First-principles data

[DFT-HSE06] theta-Al2O3, point defect Va_Al, on Al bonded to 4 O at 1.77 Å on average, magnetization 2 μB per cell at charge -1 and 1 μB per cell at charge -2, not the lowest-energy form at charge -2 (remark: such energies were too low in their lab check): vertical PL energy, conduction band electron captured by the defect at q = -1 = 2.88 eV, vertical optical ionization energy, electron to the conduction band, initial charge state -2 = 5.54 eV, vertical emission energy for radiative capture of a hole by the defect in charge state -2 = 1.04 eV, vertical valence-band-to-defect transition energy, initial charge -1 = 3.70 eV
[HISS] rutile TiO2 [P4_2/mnm, No. 136], point defect Hg_Ti, overall spin moment 0 μB when the defect charge is 0, 1 μB when it is -1, metastable arrangement when it is 0 (remark: one charge is never the lowest (negative U); depends on the cell's size; the host also self-traps holes; such values missed their lab check): vertical emission energy for radiative capture of a hole by the defect in charge state -1 = 0.11 eV, vertical valence-band-to-defect transition energy, initial charge 0 = 2.39 eV
[DD-r2SCAN] A-type La2O3, point defect Ge_La, overall spin moment 1 μB when the defect charge is 0, 0 μB when it is -1, metastable arrangement when it is -1 (remark: one charge is never the lowest (negative U); such values missed their lab check): vertical PL energy, conduction band electron captured by the defect at q = 0 = 0.74 eV, vertical optical ionization energy, electron to the conduction band, initial charge state -1 = 4.36 eV
[DFT-HSE06] diamond cubic Si [Fd-3m], Ga on Si's site next to interstitial Fe, net spin 4 μB at charge +1 and 3 μB at charge 0 (remark: such energies were too low in their lab check): vertical PL energy, conduction band electron captured by the defect at q = +1 = 0.82 eV, vertical optical ionization energy, electron to the conduction band, initial charge state 0 = 0.98 eV, vertical emission energy for radiative capture of a hole by the defect in charge state 0 = 0.16 eV, vertical valence-band-to-defect transition energy, initial charge +1 = 0.32 eV
[DD-r2SCAN] β-Ga2O3, point defect Au_Ga, at the Ga site with 6 O neighbors (average distance 2.00 Å), spin moment 0 μB in the +2 charge state and 1 μB in the +1 charge state (remark: such values missed their lab check): vertical PL energy, conduction band electron captured by the defect at q = +2 = 2.26 eV, vertical optical ionization energy, electron to the conduction band, initial charge state +1 = 5.01 eV
[HISS] β-Si3N4, Mg_Si-Hf_Si associate, total magnetic moment 0 μB for q = 0 and 1 μB for q = -1 (remark: a lower electronic state was found; such values missed their lab check): vertical PL energy, conduction band electron captured by the defect at q = 0 = 1.52 eV, vertical valence-band-to-defect transition energy, initial charge 0 = 5.10 eV
[DFT-r2SCAN] GaP, point defect Va_P, total magnetic moment 0 μB for q = +3 and 1 μB for q = +2 (remark: one charge is never the lowest (negative U); one charge would lose its carrier to a band; such energies were too low in their lab check): vertical PL energy, conduction band electron captured by the defect at q = +3 = 1.57 eV, vertical valence-band-to-defect transition energy, initial charge +3 = 0.28 eV
[DFT-HSE06] monoclinic InGaZnO4 [P2/m, No. 10], Va_Ga-Al_Ga associate, ordered cation arrangement, net magnetization 0 μB (q = -1), 1 μB (q = -2), local-minimum rather than ground-state structure for q = -1 (remark: one charge is never the lowest (negative U); a lower electronic state was found; such energies were too low in their lab check): vertical PL energy, conduction band electron captured by the defect at q = -1 = 2.33 eV, vertical valence-band-to-defect transition energy, initial charge -1 = 0.69 eV